{"compound": "monoclinic B22 P4 S3", "space_group": "C2/m", "method": "r2SCAN", "crystal density [g/cm3]": 2.61, "cohesive energy [eV/atom]": 5.79}
{"compound": "hexagonal Mo1 Se1 Te1", "space_group": "P63mc", "method": "G0W0 with spin-orbit coupling", "calculated band gap [eV]": 1.0}
{"compound": "hexagonal Sc-Bi compound ScBi", "space_group": "P63/mmc", "method": "r2SCAN", "crystal density [g/cm3]": 7.62, "energy relative to the most stable decomposition products [meV/atom]": -194, "cohesive energy [eV/atom]": 4.01, "density of states at the Fermi level [per eV per atom]": 0.20}
{"compound": "cubic Cl6 Ge1 Tl2", "space_group": "Fm-3m", "method": "r²SCAN+rVV10", "G-modulus [GPa]": 12, "elastic modulus [GPa]": 31}
{"compound": "orthorhombic scandium titanium oxide Sc6Ti2O13", "space_group": "Amm2", "method": "r2SCAN", "total (electronic + ionic) dielectric constant": 20}
{"compound": "rhombohedral yttrium silver magnesium telluride YAgMgTe3", "space_group": "R3m", "method": "r2SCAN", "V/N [Å³ per atom]": 33}
{"compound": "orthorhombic yttrium chromium sulfide YCrS3", "space_group": "Pnma", "method": "r2SCAN", "energy separation to the next conduction band at the CBM [eV]": 0.56, "minimum splitting between the top two valence bands near the VBM [eV]": 0.04, "hole effective mass in the lightest direction [m_e]": 0.34, "hole effective mass in the heaviest direction [m_e]": 2.27, "depth of the highest opposite-spin valence state below the valence band maximum [eV]": 0.00, "VB1–VB2 splitting at the VBM [eV]": 0.31}
{"compound": "rhombohedral B4 N1 Ti3", "space_group": "R-3m", "system": "spin-orbit: if heavy", "method": "r2SCAN", "electrical resistivity due to phonon scattering at room temperature in the direction of highest conductivity (r²SCAN plus any spin-orbit coupling correction) [μΩ cm]": 17.80, "resistivity anisotropy ρ_max/ρ_min (r2SCAN, with any spin-orbit correction)": 1.37, "phonon contribution to the resistivity at 77 K from Ziman's formula with the r2SCAN functional and any spin-orbit coupling (SOC) correction [μΩ cm]": 1.06, "phonon-limited (1/ρ)(dρ/dT) at room temperature [% per K]": 0.483, "τ_Drude (300 K, r2SCAN, SOC-corrected where applicable) [fs]": 10.1, "Drude plasma energy at the r2SCAN level, with any correction for the spin-orbit interaction [eV]": 4.73}
{"compound": "monoclinic Fe1 O8 Sb1 Sn2 (11-1)", "space_group": "P2", "method": "r²SCAN+U", "remark": "may be polar", "γ_surf [J/m^2]": 1.6}
{"compound": "orthorhombic Ge1 S3 Sc4", "space_group": "Pmmm", "system": "spin-orbit: if heavy", "method": "r2SCAN", "ωln [meV]": 22.1, "clean-limit London penetration depth (r2SCAN, with any spin-orbit correction) [nm]": 53, "ξ_clean (r²SCAN, incl. spin-orbit coupling correction, if any) [nm]": 2327, "λ⟨ω²⟩ (r2SCAN, with any SOC correction) [meV²]": 228}
{"compound": "Ni3B2O6", "space_group": "Pnnm", "system": "temperature: 300", "method": "Boltzmann equation in PET-OMat, on a structure that the potential relaxed and DFT didn't", "isotropic average of the lattice thermal conductivity κl at room temperature from MLP-based BTE calculations [W/m·K]": 9.44, "largest principal value of the lattice thermal conductivity tensor at room temperature (machine learning interatomic potential, phonon BTE) [W/m·K]": 10.08, "lowest directional lattice thermal conductivity at room temperature from the Boltzmann transport equation with a machine-learning interatomic potential [W/m·K]": 9.09, "κL anisotropy (max/min) at room temperature from the phonon BTE with an ML potential": 1.11, "directionally averaged lattice thermal conductivity κL of the isotopically pure crystal at room temperature from the phonon BTE with an ML potential [W/m·K]": 9.66, "MLIP-predicted mean relative line width of the phonon modes at room temperature from the Peierls-Boltzmann equation [%]": 1.47}
{"compound": "tetragonal hafnium nickel palladium germanide Hf2NiPdGe2", "space_group": "P-4m2", "method": "Meep, on r²SCAN with the gap of HSE06", "extinction ratio of the wire-grid polariser at a wavelength of 365 nm [dB]": 57.2, "WGP transmittance at 365 nm [%]": 56}
{"compound": "monoclinic titanium vanadium silicide Ti3VSi4", "space_group": "Pm", "method": "isotropic Eliashberg theory in r²SCAN", "Tc (iso. Eliashberg, r2SCAN) [K]": 0.0}
{"compound": "orthorhombic GeS", "space_group": "Pnma", "system": "(100) surface", "method": "r²SCAN+D4", "γ_surf [J/m^2]": 0.2}
{"compound": "orthorhombic scandium hafnium nitride ScHf2N2", "space_group": "Immm", "method": "r2SCAN", "G-modulus [GPa]": 113, "elastic modulus [GPa]": 281}
{"compound": "Be6Ge2SiO12", "space_group": "P-1", "system": "temperature: 300", "method": "Boltzmann equation in r²SCAN", "average κL at room temperature (BTE, r2SCAN) [W/m·K]": 33.76, "minimum over directions of the lattice thermal conductivity κl at room temperature from r2SCAN Boltzmann transport [W/m·K]": 29.48, "κL,max/κL,min at room temperature (r2SCAN, BTE)": 1.39, "mean phonon Γ/ω at room temperature (r2SCAN BTE) [%]": 0.40, "wave-like tunneling fraction of the lattice thermal conductivity at room temperature from the Boltzmann transport equation with r2SCAN [%]": 1.00}
{"compound": "tetragonal Mg-Ga-Al compound Mg2Ga4Al", "space_group": "I4/mmm", "method": "r2SCAN", "formation energy per atom [eV/atom]": -0.1}
{"compound": "AgGaGeSe4", "space_group": "I-4", "method": "r²SCAN+rVV10", "G-modulus [GPa]": 16, "elastic modulus [GPa]": 42}
{"compound": "tetragonal zinc cobalt sulfide Zn2CoS3", "space_group": "I-4m2", "system": "temperature: 300", "method": "r²SCAN+rVV10", "four-phonon scattering fraction for heat-carrying modes at room temperature from the Boltzmann transport equation with r2SCAN [%]": 20.4, "phonon mean-free-path at a normalised accumulated thermal conductivity of 0.5 at room temperature (Peierls–Boltzmann equation, r²SCAN) [nm]": 370.1}
{"compound": "orthorhombic Ba2 O1 Se1", "space_group": "Pmmn", "method": "r²SCAN+rVV10", "crystal density [g/cm3]": 5.26, "cohesive energy [eV/atom]": 5.09}
{"compound": "orthorhombic thallium cadmium telluride Tl2Cd3Te4", "space_group": "Pnma", "method": "r²SCAN+rVV10", "magnetic moment per atom [μB/atom]": 0.0}
{"compound": "trigonal Cs1 O8 Sb3", "space_group": "P-3m1", "system": "carriers: electrons", "method": "PBEsol, with HSE06's band energies", "μe (best axis, full e–ph matrix elements) [cm²/(V s)]": 51, "basal-plane electron mobility (tetragonal, trigonal or hexagonal crystal) [cm²/(V s)]": 51, "electron mobility along [001] (tetragonal) or [0001] (trigonal or hexagonal) [cm²/(V s)]": 19, "electron mobility weighted by the density-of-states effective mass to the power 3/2 [cm²/(V s)]": 14, "electron transport relaxation time τe [fs]": 11, "abs(S) at ne = 10¹⁸ cm⁻³ (same model) [μV K⁻¹]": 370}
{"compound": "La3Cu2O4Se2", "space_group": "I4/mmm", "method": "r2SCAN", "incompressibility [GPa]": 60}
{"compound": "tetragonal titanium niobium oxide TiNbO4 (103)", "space_group": "I-4m2", "method": "r2SCAN", "γ_surf [J/m^2]": 1.0}
{"compound": "orthorhombic lanthanum bismuth oxide La2BiO2", "space_group": "Cmcm", "method": "r2SCAN", "magnetic moment per atom [μB/atom]": 0.0}
{"compound": "orthorhombic ordered InAs0.75P0.25", "space_group": "Pmm2", "method": "r²SCAN+rVV10", "incompressibility [GPa]": 63}
{"compound": "monoclinic BiCd(OH)Te2·5H2O", "space_group": "Cm", "method": "optB86b-vdW", "magnetic moment per atom [μB/atom]": 0.0}
{"compound": "monoclinic niobium technetium nickel boride Nb5TcNi2B6", "space_group": "Cm", "method": "r2SCAN", "V/N [Å³ per atom]": 11}
{"compound": "rhombohedral Mo6 Se2 Te6 Th1", "space_group": "R-3", "method": "r²SCAN+rVV10", "magnetic moment per atom [μB/atom]": 0.0}
{"compound": "orthorhombic cesium tantalum oxide Cs3TaO6", "space_group": "Cmc21", "system": "temperature: 300", "method": "Boltzmann equation in PET-MAD, on a structure that the potential relaxed and DFT didn't", "MLIP-predicted mean relative line width of the phonon modes at room temperature from the Peierls-Boltzmann equation [%]": 25.94}
{"compound": "tetragonal ordered Mg0.5Zn0.5S", "space_group": "P-4m2", "system": "temperature: 300", "method": "r2SCAN", "lattice thermal conductivity κL in the c direction at room temperature from the phonon BTE with the r2SCAN functional [W/m·K]": 15.02}
{"compound": "rhombohedral B2 C1 Sc2", "space_group": "R-3m", "method": "r2SCAN", "magnetic moment per atom [μB/atom]": 0.0}